Simulation summary

Pb4SSe2Te (R3m), R3m order with 30% unlike pairs by GAM (remark: doubtful: it includes the strain energy of another functional's geometry) → ΔE relative to the R3m ordered structure (20% unlike pairs) -0.191 meV per atom